When cubic SrCaScCuO6 [F-43m] is calculated with GGA-PBEsol (remark: doubtful: the cell and its end members may not have kept one structure), the mixing enthalpy with respect to Fm-3m Sr2ScCuO6 and Fm-3m Ca2ScCuO6 is 3.071 meV atom⁻¹.